Simulation summary

Pt7Ag4 (C2/m, no. 12) by r2SCAN → density 17.10 g/cm³, energy above competing phases 26 meV/atom, cohesive energy 4.69 eV/atom, states at Fermi level 0.74 per eV per atom
Nb2Mo3Ga3 (P63/mcm, no. 193) by r2SCAN → density 8.90 g/cm³, energy above competing phases 269 meV/atom, cohesive energy 4.82 eV/atom, states at Fermi level 0.58 per eV per atom
Er2Fe3Si5 (P4/mnc, no. 128) by r2SCAN → density 7.45 g/cm³, energy above competing phases -7 meV/atom, states at Fermi level 0.31 per eV per atom
Ca2PtRhO6 (C2/m, no. 12) by r2SCAN → density 7.00 g/cm³, energy above competing phases 0 meV/atom, cohesive energy 5.09 eV/atom
Ce2(CN2)3 (C2/m) by r2SCAN → density 4.16 g/cm³, cohesive energy 6.26 eV/atom
MnFe3Al4 (I4/mmm) by r2SCAN → density 5.35 g/cm³, energy above competing phases 62 meV/atom, cohesive energy 4.16 eV/atom, states at Fermi level 0.45 per eV per atom
Nb4GeC3 (P63/mmc, no. 194) by r2SCAN → density 7.78 g/cm³, energy above competing phases 17 meV/atom, cohesive energy 7.17 eV/atom, states at Fermi level 0.40 per eV per atom
Y3RuGa3 (C2/m, no. 12) by r2SCAN → density 6.24 g/cm³, energy above competing phases 12 meV/atom, cohesive energy 4.57 eV/atom, states at Fermi level 0.66 per eV per atom
RhHg7As16 (P1) by r2SCAN+rVV10 → density 7.55 g/cm³, energy above competing phases 160 meV/atom, cohesive energy 2.42 eV/atom, states at Fermi level 0.18 per eV per atom
Tm4Ru3Zn (Im-3m, no. 229) by r2SCAN → density 11.38 g/cm³, energy above competing phases 33 meV/atom, states at Fermi level 0.56 per eV per atom
wurtzite BP by r2SCAN → density 2.98 g/cm³, energy above competing phases 14 meV/atom, cohesive energy 5.25 eV/atom [measured: BP (F-43m): cohesive energy 984 kJ/mol (heats of formation); BP (cubic, F-43m): density 2.97 g/cm³ (theoretical density)]
SmPd2Ga (Pnma) by r2SCAN → density 9.58 g/cm³, energy above competing phases -19 meV/atom, states at Fermi level 0.48 per eV per atom